Simulation summary

HSE06 predicts that ScZrMn₄ in F4̄3m (remark: doubtful) has a shear modulus (VRH average) of 43.49 GPa, a Hill-averaged Young's modulus of 108.4 GPa, an elastic constant C11 of 125.1 GPa, an elastic constant C12 of 44.00 GPa, an elastic constant C44 of 45.59 GPa and a ν_VRH of 0.246.
PBEsol gives ordered Nb₀.₅Ta₀.₅Mo₂ in P3m1 an electronic DOS in a window of about ±0.2 eV centered on the Fermi energy of 0.487 states/eV per atom, a shear modulus (VRH average) of 103.1 GPa, a Hill-averaged Young's modulus of 272.2 GPa, an elastic constant C11 of 382.7 GPa, an elastic constant C12 of 179.5 GPa and an elastic constant C13 of 193.4 GPa.
SevenNet-0 (machine-learned potential) predicts that LaCuP in P6₃/mmc (remark: without LO-TO splitting) has a maximum zone-center phonon frequency (no LO-TO splitting) of 217 cm^-1.
r2SCAN gives Al₂WO₆ in P3̄1m (under 7.5 GPa pressure) a lowest optical-branch frequency at the BZ center (negative for an imaginary mode) of 274.5 cm^-1, a lattice thermal conductivity (κxx + κyy + κzz)/3 at room temperature of 31.33 W m⁻¹ K⁻¹, a phonon thermal conductivity κph in the plane normal to c at room temperature of 29.60 W m⁻¹ K⁻¹, a lattice contribution to the c-axis thermal conductivity at room temperature of 34.80 W m⁻¹ K⁻¹ and an isotopically pure lattice thermal conductivity κ_pure at room temperature, averaged over x, y and z of 31.76 W m⁻¹ K⁻¹.
PET-OMat-S (machine-learned potential) gives Hg₃MgZn₃Se₇ in P1 a heat of formation of -0.55 eV atom⁻¹.
PET-MAD-S 1.6 (machine-learned potential) predicts that InAl₅P₄Sb₂ in P3m1 has a heat of formation of -0.45 eV atom⁻¹.
r2SCAN+D3(BJ) gives BiOF in P3m1 a heat of formation of -1.65 eV atom⁻¹.
r2SCAN predicts that ordered In₀.₅Ga₁.₅Ge₂O₇ in R3̄m (remark: doubtful: the cell and its end members may not have kept one structure) has an energy relative to the composition-weighted average of In₂Ge₂O₇ and Ga₂Ge₂O₇ in their Fd3̄m forms of -2.667 meV per atom.